HSEsol gives the vanadium molybdenum sulfide VMoS4 (C2/m, monoclinic) a calculated Eg of 0.0 eV.